First-principles data

Crystal; Case; Theory; In charge in Knizia's intrinsic atomic orbital scheme [e]; ⟨q_IAO(H2PO4)⟩ per ligand [e]; Average IAO charge per water ligand [e]; Partial charge on the most positive H atom from intrinsic atomic orbital analysis [e]
neutral complex [In(H2PO4)3(H2O)3] in water; "octahedral, singlet, ligand bound by 3 phosphoryl O, protonated at phosphoryl O ×6; ligand, in any protonation state: phosphate"; ωB97M-V/SMD//B3LYP-D4 with no outer waters; 1.59; -0.66; 0.13; 0.442